With r²SCAN, we obtain for CoCdH3 (space group Pm-3m, #221) a volumetric mass density of 7.32 g/cm3, an E_hull (compound itself excluded from the hull) of 171 meV atom⁻¹ and a cohesive energy (E_coh) of 2.39 eV atom⁻¹.

Calculations on CoO(OH) (space group P212121) with HSE06 yield a computed band-gap energy of 3.37 eV.

Calculations on NbMoB2 (space group Amm2, #38) with PBE yield a volumetric mass density of 8.01 g/cm3, an E_hull (compound itself excluded from the hull) of -6 meV atom⁻¹, a cohesive energy (E_coh) of 7.11 eV atom⁻¹ and a density of states at the Fermi level of 0.40 per eV per atom.

Calculations on thortveitite-type In2Ge2O7 (space group C2/m) with r²SCAN yield a volumetric mass density of 5.67 g/cm3, an E_hull (compound itself excluded from the hull) of -5 meV atom⁻¹ and a cohesive energy (E_coh) of 4.79 eV atom⁻¹.